DFT results

Calculations on an O atom (bonded to 2 In and 1 Ga at 1.89 to 2.09 Å) in InGaZnO<sub>4</sub> in a low-density amorphous state at 4.75 g/cm³ (no defects, quench #6) with r2SCAN meta-GGA (remark: such values missed their lab check; a learned potential made the glass) yield a ¹⁷O QCC (C_Q) of 4.02 MHz and an asymmetry η<sub>Q</sub> of the quadrupole coupling tensor of 0.65.